When a Ga atom (bonded to 4 O; 1.72 Å from the defect) at an O vacancy (charge +2; the missing O was bonded to 2 In, 1 Ga and 1 Zn; nearest metals Ga at 1.7 Å, Zn at 2.1 Å, In at 2.4 Å, In at 2.5 Å and In at 3.5 Å) in a-InGaZnO (In:Ga:Zn = 2:3:1) is calculated with HSE06 on r²SCAN geometries (remark: such values missed their lab check; a learned potential made the glass; includes a lasting rearrangement of the glass), the ⁷¹Ga NMR quadrupolar coupling parameter C_Q is 16.7 MHz. We ran r2SCAN on a Ga atom (bonded to 4 O; 3.50 Å from the defect) at an O vacancy (charge +2; the missing O was bonded to 3 In; nearest metals In at 2.3 Å, In at 2.5 Å, In at 2.7 Å, In at 3.2 Å and Ga at 3.5 Å) in InGaZnO4 (amorphous, quench rate = 270 K/ps) (remark: such values missed their lab check; a learned potential made the glass) and found that its ⁷¹Ga NMR quadrupolar coupling parameter C_Q is 19.7 MHz and its quadrupolar asymmetry parameter η_Q is 0.25. We ran r2SCAN on a Ga atom (bonded to 4 O; 2.68 Å from the defect) at an O vacancy holding two H (charge 0; as two H on metals; the missing O was bonded to 3 Ga; nearest metals Ga at 1.6 Å, Ga at 1.8 Å, Ga at 2.7 Å, Ga at 2.8 Å and Ga at 3.4 Å) in non-crystalline Ga2O3 (remark: such values missed their lab check; a learned potential made the glass; the sign means little, as η is near 1) and found that its ⁷¹Ga NMR quadrupolar coupling parameter C_Q is 5.6 MHz and its quadrupolar asymmetry parameter η_Q is 0.93. When a Ga atom (bonded to 4 O at 1.83 to 1.84 Å) in a-InGaZnO (In:Ga:Zn = 1:3:2) (defect-free, melt-quenched sample 2) is calculated with LAK on r²SCAN geometries (remark: such values missed their lab check; a learned potential made the glass), the ⁷¹Ga NMR quadrupolar coupling parameter C_Q is 12.6 MHz. We ran LAK on r²SCAN geometries on a Ga atom (bonded to 4 O at 1.83 to 1.85 Å) in a-InGaZnO (In:Ga:Zn = 1:1:2) (defect-free, melt-quenched sample 1) (remark: such values missed their lab check; a learned potential made the glass; the sign means little, as η is near 1) and found that its ⁷¹Ga NMR quadrupolar coupling parameter C_Q is 4.8 MHz. When a Ga atom (bonded to 5 O; 3.71 Å from the defect) at an O vacancy holding two H (charge 0; as two H on metals; the missing O was bonded to 3 Ga; nearest metals Ga at 2.0 Å, Ga at 2.0 Å, Ga at 2.5 Å, Ga at 3.2 Å and Ga at 3.6 Å) in amorphous In-Ga-O with In:Ga = 1:5 is calculated with LAK on r²SCAN geometries (remark: such values missed their lab check; a learned potential made the glass), the ⁷¹Ga NMR quadrupolar coupling parameter C_Q is -22.2 MHz. When a Ga atom (bonded to 4 O; 3.97 Å from the defect) at an O vacancy holding two H (charge +2; as one H on metal and a hydroxyl; the missing O was bonded to 1 In, 1 Ga and 1 Zn; nearest metals Ga at 1.8 Å, Zn at 2.1 Å, In at 2.1 Å, Ga at 3.0 Å and Zn at 3.6 Å) in a-InGaZnO (In:Ga:Zn = 2:1:1) is calculated with HSE06 on r²SCAN geometries (remark: such values missed their lab check; a learned potential made the glass; includes a lasting rearrangement of the glass; the sign means little, as η is near 1), the ⁷¹Ga NMR quadrupolar coupling parameter C_Q is 19.4 MHz. We ran LAK on r²SCAN geometries on a Ga atom (bonded to 4 O at 1.80 to 1.87 Å) in a-InGaZnO (In:Ga:Zn = 2:2:1) (defect-free, melt-quenched sample 4) (remark: such values missed their lab check; a learned potential made the glass) and found that its ⁷¹Ga NMR quadrupolar coupling parameter C_Q is 13.7 MHz.